Calculated properties

[r2SCAN+rVV10] H-passivated Si(100)-2×1 surface made up of H–Si–Si–H dimers, band of the symmetric C-H stretch of CH2 bonded to two C (mixed with the symmetric C-H stretch of CH2 bonded to C and Si; one mode per cell) at the reacting site after the step Si-H* + Si(nPr)Cl3 → Si-Si(nPr)Cl2* + HCl, lateral cell size 1.2 nm² (remark: not checked against measurements; the product may have lower forms): IR intensity per cell from the dynamic dipole normal to the surface = 3.3 km/mol
[RPBE] diffusion of the Cu self-interstitial along the coincidence interface of Al-terminated θ-CuAl2(001) with N-terminated WC-type TaN(0001), 3:15 heterointerface supercell, azimuthal angle 15°, misfit strain of 0.1% and -3.7% accommodated in TaN (remark: the same calculation in r2SCAN missed its lab check; an idealized interface): segregation energy relative to the same defect in bulk CuAl2 (negative = favourable) = -1.14 eV
[HSE06] zinc-blende GaAs (F-43m), Ga on As's site next to N on As's site, charge +1, spin 1/2, about C1 symmetry, nucleus: Ga with 3 Ga at 2.46 to 2.56 Å, part of the defect and with the most spin: ∫(ρ↑ − ρ↓) dV over the atom's Voronoi cell = 0.257 electrons, PAW-sphere s spin population of the atom = -0.002 electrons, p-projected spin magnetization within the atom's PAW sphere = 0.213 electrons, d-projected spin magnetization within the atom's PAW sphere = 0.011 electrons
[HSE06] CuAu-type InGaAs2, gold interstitial, ordered phase of the alloy, lowest-energy point on the hopping path (remark: a rival form or path lies close; not checked against measurements): lowest eigenvalue of the elastic dipole tensor in charge state +1, with the Fermi level at the VBM (positive for lattice expansion) = 7.5 eV, middle eigenvalue of the elastic dipole tensor, charge state +1, EF at the valence band maximum (positive for lattice expansion) = 13.8 eV, maximum principal elastic dipole, charge +1, EF − E_VBM = 0 (positive for expansion) = 16.8 eV
[r²SCAN] amorphous In-Ga oxide (In:Ga = 1:5), Ga atom (bonded to 4 O; 3.20 Å from the defect) at an O vacancy (charge +2; the missing O was bonded to 3 Ga; nearest metals Ga at 2.1 Å, Ga at 2.5 Å, Ga at 2.8 Å, Ga at 3.1 Å and Ga at 3.2 Å) (remark: such values missed their lab check; a learned potential made the glass): ⁷¹Ga quadrupole coupling constant (C_Q) = 20.7 MHz, quadrupolar asymmetry parameter ηQ = 0.12
[DD-r2SCAN + one-dimensional multiphonon theory with HSE06 coupling] α-Al2O3 (R-3c), interstitial Al, net spin 0 μB at charge +3 and 1 μB at charge +2 (remark: one charge is never the lowest (negative U); from an extrapolated curve; other routes probably dominate; near or past the s-wave limit, so it only shows fast capture; such values missed their lab check badly, and real capture can be far faster): direct multiphonon electron capture cross-section at 300 K, charge state +3 = 4.2e-13 cm²
[HSE06] a regular C-C bond with added 2 H near the interface of SiO2 on the polar faces of 4H-SiC (model 4), 1.1 Å into the 4H-SiC from interface 1, the Si face, (0001), of 4H-SiC against SiO2 (remark: one site in one model; this method missed its lab check): isotropic C-13 hyperfine coupling of the atom with the most spin at charge state +1 = 99.4 MHz
[HSE06] regular Hf atom (as a self-trapping site) near the interface of amorphous HfO2 on amorphous In3GaZn2O8, a-HfO2 side, 2.4 Å from interface 1, site with 6 O nearest neighbors (remark: one site in one model; shallow levels aren't counted; includes a wider rearrangement of the stack): lowest-formation-energy charge state with the Fermi level at the valence band edge of amorphous In3GaZn2O8 = 2 e, stable charge state at the CBM of amorphous In3GaZn2O8 = 0.00 e
[r²SCAN] TiO2 (P4_2/mnm, no. 136), rutile-type, [100] uniaxial tension, all other stress components relaxed (remark: past the first instability in r2SCAN): deformation energy ΔE at 2.5% strain in tension = 3.1 meV atom⁻¹, deformation energy ΔE at 5% strain in tension = 12.8 meV atom⁻¹, deformation energy ΔE at 7.5% strain in tension = 29.1 meV atom⁻¹, deformation energy ΔE at 10% strain in tension = 51.8 meV atom⁻¹, deformation energy ΔE at 12.5% strain in tension = 80.5 meV atom⁻¹, deformation energy ΔE at 15% strain in tension = 114.5 meV atom⁻¹
[r2SCAN+rVV10] GeSe2 with an amorphous structure, one triplet O2 molecule, at one cell's bottleneck, in a ring of 10 Ge and 10 Se atoms, centred 2.5 Å from the nearest atom of the undisturbed glass, closest contact O to Se 2.89 Å, at the transition state (remark: a learned potential made the glass; the search can miss sites where the gas takes an electron or reacts; the top is approximate, as no saddle converged): total Bader charge of the molecule = -0.09 e, molecular spin moment ratio μ_mol/μ_free = 0.97, bond length of the molecule = 1.230 Å, maximum displacement magnitude among the glass matrix atoms = 0.47 Å, host strain energy = 0.22 eV
[HISS] interstitial hydrogen in amorphous tin zinc oxide (Sn:Zn = 1:1), mean across sites (remark: a learned potential made the glass; not checked against measurements): E_CBM − ε(+1/-1) (hydride only for q = -1) = -0.72 eV
[r2SCAN with HSE06 band edges] InAl3P4 (P-43m, no. 215), substitutional strontium on the aluminum site, chemically ordered alloy (remark: the host's gap may be too narrow; this method missed its lab check): acceptor ionization energy (0/−1) = 0.75 eV, transition level ε(0/−1) measured down from the CBM = 1.65 eV
[optB86b-vdW] WS2, 6 layers, stacking sequence AbA/BcB/CaC/AbA/CaC/AbA, stacking written from the bottom layer up, anion sites capitalized (remark: not checked against measurements): calculated energy gap = 1.1 eV
[transition-state theory on PBEsol with r2SCAN+rVV10's prefactor] isolated In adatom at the A-type step (square microfacet) of Os(0001) (remark: the same calculation in r2SCAN+rVV10 missed its lab check on barriers; only a scale, as the barrier is under 3 kT): on-terrace surface-diffusion hopping rate per path at 25 °C = 1.1e+11 s⁻¹, on-terrace surface-diffusion hopping rate per path at 100 °C = 1.7e+11 s⁻¹, on-terrace surface-diffusion hopping rate per path at 250 °C = 2.9e+11 s⁻¹, on-terrace surface-diffusion hopping rate per path at 400 °C = 3.9e+11 s⁻¹
[TASK on r2SCAN geometries] 4H-SiC (P63mc) with Zn on 6.25% of the Si sites (3.0×10²¹ cm⁻³), periodic array of neutral dopants, site beside 4 C (hexagonal), at the undoped r2SCAN lattice, site symmetry 3m, no spin-orbit coupling (remark: not checked against measurements; another form is close in energy, and other methods may prefer it; its carriers are neither clearly free nor bound): net magnetic moment per dopant = 0.40 μ_B, site-projected magnetic moment of Zn = 0.05 μ_B, magnetic moment on the nearest neighbors of Zn = 0.20 μ_B
[harmonic transition-state theory on optB88-vdW//rev-vdW-DF2] Langmuir–Hinshelwood reaction between Mo(NH2)I2* and H* giving Mo(NH2)I* and HI* on Mo/N-terminated beta-Mo2N(001) (remark: the same calculation in rev-vdW-DF2 missed its lab check on barriers; the program warned about an electronic state; no saddle, and the path may rise further): log10(kf/s⁻¹) at 200 °C, per site at unit coverages = -6.7, log10(kf/s⁻¹) at 300 °C, per site at unit coverages = -3.1, log10(kf/s⁻¹) at 400 °C, per site at unit coverages = -0.6, log₁₀(k_−1/s⁻¹), reverse step, per site with θ = 1 for each reacting adsorbate, T = 300 °C = 12.1
[r²SCAN] zinc-blende BN, boron antisite on the nitrogen site, total magnetic moment 1 μB for q = -1 and 0 μB for q = -2 (remark: such values missed their lab check): energy released on relaxing charge state -1 from the equilibrium geometry of charge state -2 to its own = 0.71 eV, Huang–Rhys factor for lattice relaxation after the charge-state change -2 → -1, evaluated in charge state -1 = 5.7, effective phonon energy ħΩ in charge state -1, along the -1/-2 configuration coordinate = 116 meV, energy released on relaxing charge state -2 from the equilibrium geometry of charge state -1 to its own = 0.77 eV, Huang–Rhys factor for lattice relaxation after the charge-state change -1 → -2, evaluated in charge state -2 = 5.9, effective phonon energy ħΩ in charge state -2, along the -1/-2 configuration coordinate = 126 meV
[TASK] Zn vacancy with added 2 H near the interface of amorphous Al2O3 on ZnO(11-20), at a depth of 2.3 Å in the ZnO from interface 1 (remark: one site in one model; one charge is only metastable; the same calculation in HSE06 missed its lab check): thermodynamic charge transition level ε(+2/+1) referenced to the ZnO valence band maximum = -0.02 eV, thermodynamic charge transition level ε(+2/0) referenced to the ZnO valence band maximum = -0.30 eV, thermodynamic charge transition level ε(+1/0) referenced to the ZnO valence band maximum = -0.57 eV
[r2SCAN+rVV10 on rescaled r2SCAN geometries] RuO2 (P42/mnm), interstitial Cl, most stable site, Cl takes a site of O and pushes that atom out, Cl next to 3 Ru and 8 O, host O displaced off the lattice sites, Cl taken from Cl2 gas (remark: not checked against measurements; run without spin, though r2SCAN would give the crystal moments): solution energy E_sol excluding zero-point energy = 5.01 eV, zero-point-corrected dissolution energy (zero-point term from r²SCAN) = 5.06 eV
[rev-vdW-DF2 on r2SCAN+rVV10 geometries] isolated Cd atom on suspended graphene with a 555-777 reconstructed double vacancy (remark: not checked against measurements): out-of-plane migration barrier through the layer from the landing site = 7.27 eV
[ωB97M-V//ωB97X-D3(BJ)] the gas-phase protolysis MoO2I2 + HN(CH3)2 → MoO2(N(CH3)2)I + HI (remark: this method missed its lab check on activation energies): ΔH‡(298 K) relative to separated reactants on the singlet surface = 31.4 kJ/mol
[HSE06 on r2SCAN geometries] amorphous In-Ga-Zn oxide (In:Ga:Zn = 2:1:1), In atom (bonded to 5 O; 3.97 Å from the defect) at an O vacancy holding one H (charge -1; as H on metal; the missing O was bonded to 1 In, 2 Ga and 1 Zn; nearest metals Ga at 1.6 Å, Ga at 1.6 Å, Zn at 2.1 Å, In at 2.1 Å and In at 3.7 Å) (remark: such values missed their lab check, which had only other elements; a learned potential made the glass; it may ionize in a larger cell; metals trap two of the electrons, and in HSE06 such forms are almost never as stable as charge +1): nuclear quadrupole interaction constant C_Q(¹¹⁵In) = 210 MHz
[HSE06 + one-dimensional multiphonon theory] 4H-SiC, substitutional nitrogen on the carbon site next to a vacant carbon site, hk configuration on the C sublattice, M = 0 μB (q = +3) and 1 μB (q = +2), metastable geometry in the +2 charge state (remark: the pair isn't bound at some charges; from an extrapolated curve; other routes probably dominate; such values missed their lab check badly, and real capture can be far faster): direct multiphonon electron capture cross-section at 300 K, charge state +3 = 2.3e-21 cm², direct multiphonon electron capture cross-section at 150 K, charge state +3 = 1.1e-21 cm², direct multiphonon electron capture cross-section at 450 K, charge state +3 = 8.7e-21 cm², direct multiphonon rate coefficient for electron capture at T = 300 K into the defect with initial charge q = +3 = 4.4e-14 cm³/s, Eσ for electron capture near 300 K, initial charge state q = +3 = 0.06 eV
[PBEsol on HSE06 geometries] AlN, substitutional molybdenum on the aluminum site, charge -1, spin 2, about C1 symmetry, nucleus: Al with 4 N at 1.86 to 1.91 Å, 3.17 Å from the atom with the most spin (remark: the sign means little, as η is near 1): quadrupole coupling constant CQ(²⁷Al) = -3.27 MHz
[LAK on r2SCAN geometries] amorphous mixed oxide of indium, gallium and zinc in the atomic proportions 1:4:1, O atom (bonded to 3 Ga; 2.73 Å from the defect) at interstitial H (charge -1; as a hydroxyl; nearest metals Ga at 2.4 Å, In at 2.7 Å, Ga at 3.0 Å, Ga at 3.3 Å and Ga at 3.4 Å) (remark: such values missed their lab check; a learned potential made the glass; metals trap two of the electrons, and in HSE06 such forms are almost never as stable as charge +1; includes a lasting rearrangement of the glass): ¹⁷O quadrupole coupling C_Q (eQV_zz/h) = 3.95 MHz
[RPBE on rescaled r2SCAN geometries] NiSi2 (Fm-3m, no. 225), C bound to the Si vacancy (remark: not checked against measurements): log10 of the vacancy-to-host-atom ratio at which half of the carbon is trapped at 100 °C = -11.9, log10 of the vacancy-to-host-atom ratio at which half of the carbon is trapped at 400 °C = -6.5, log10 of the vacancy-to-host-atom ratio at which half of the carbon is trapped at 800 °C = -4.0
[r2SCAN-D4//ωB97X-D3(BJ)] gas-phase dissociative electron attachment e⁻ + CoF(iPr-amd) → CoF⁻ + iPr-amd, iPr-amd: N,N'-diisopropylacetamidinato (remark: not checked against measurements): Eth (thermochemical, 0 K) = 2.47 eV
[PBE0-D3(BJ) on r2SCAN+rVV10 geometries] GeSe with an amorphous structure, reaction Ge-Ge + H2 → Ge-H + H-Ge of one molecule with one Ge-Ge bond, at one 2.5 Å bond picked for a low product, with the attacked Ge bonded to 3 Se and 1 Ge, and the leaving Ge to 4 Ge at angles of 82°, 107° and 112° to the bond (remark: a learned potential made the glass): calculated zone-centre energy gap of the cell prior to the molecule's arrival = 1.97 eV, calculated Eg (supercell, Γ, pre-reaction complex) = 1.98 eV, calculated HOMO–LUMO gap of the transition-state cell at Γ = 1.97 eV, calculated Eg(Γ) of the product cell = 2.09 eV
[harmonic transition-state theory on rev-vdW-DF2] Si2Cl6* dissociation to SiCl2SiCl3* and Cl* on the Ni/Si-terminated NiSi(111) surface at a preadsorbed PF3 coverage of 2.6 nm⁻², simulation cell of 1.16 nm² in the surface plane (remark: this method missed its lab check on clean surfaces' barriers; the saddle is mainly another motion than the bond's breaking; may be too fast, as any rise to the separated fragments isn't counted): log₁₀ of the forward rate constant kf (s⁻¹) at 200 °C = 5.4, log₁₀ of the forward rate constant kf (s⁻¹) at 300 °C = 6.5, log₁₀ of the forward rate constant kf (s⁻¹) at 400 °C = 7.3, log10(reaction probability per collision from the gas) at 300 °C, site blocking by the layer ignored = -6.9
[HSE06 ΔSCF on r2SCAN+rVV10 geometries] hydroxylated monoclinic HfO2(-111), with 2.3 terminal OH and 2.3 bridging OH per nm², C atom (bonded to 3 H and F) of intact adsorbed CH3F, coverage 0.76 per nm² (remark: its lab check passed, but had no case like this; less sure, as electrons probably drifted into a level that the hole pulls down): C 1s BE (vs. E_vac of the adsorbate-free surface, one-point calibration to experiment) = 292.62 eV
[r²SCAN] amorphous Ga-Zn-O with Ga:Zn = 2:1, Zn atom (bonded to 4 O; 3.42 Å from the defect) at an O vacancy (charge 0; the missing O was bonded to 3 Ga; nearest metals Ga at 1.4 Å, Ga at 1.6 Å, Ga at 2.0 Å, Zn at 3.4 Å and Ga at 3.5 Å) (remark: such values missed their lab check; a learned potential made the glass; the sign means little, as η is near 1): ⁶⁷Zn quadrupolar coupling constant C_Q = -19.5 MHz, quadrupolar asymmetry parameter ηQ = 0.94
[RPBE ΔSCF on r2SCAN+rVV10 geometries] clean c-TaN(100) with a distorted structure, surface Ta atom (bonded to 5 N, and to Cl of the adsorbate; 0.5 Å below the adsorbate-free surface's top heavy atom; one of 3 alike) beside reacted GaCl3 (split into Cl2Ga (on Ta) and Cl (on Ta)), 0.65 nm⁻² coverage (remark: its lab check passed, but had no case like this; the thin slab distorts; the surface is metastable, as it has a lower form; the slab is probably too thin, so it may be 0.4 eV off; other products may be lower): ΔBE(Ta 4f7/2) vs. the substrate peak = -0.03 eV